RPBE//rev-vdW-DF2 run on reaction SiH3SiHSiH3* → SiH3SiH* + SiH3* on Si/Ti-terminated C54-TiSi2(131) (axes a < b < c) (remark: the saddle has no imaginary mode on a rigid slab; the barrier may be too low, as DFT didn't follow the whole path) finished: intrinsic activation energy of the surface step, from the adsorbed reactant = 0.06 eV
r2SCAN with spin–orbit coupling + Boltzmann transport with a constant mean free path run on LaPd2Ge2 [I4/mmm], r2SCAN structure (remark: not checked against measurements) finished: orbital contribution to the transverse MR ratio (3-axis avg., B·λ = 100 T·nm) = 0.64 %, orbital contribution to the transverse MR ratio (3-axis avg., B·λ = 1000 T·nm) = 20 %, orbital Δρ∥/ρ0 averaged over three axes at Bℓ = 100 T·nm = 0.20 %, orbital Δρ∥/ρ0 averaged over three axes at Bℓ = 1000 T·nm = 7.6 %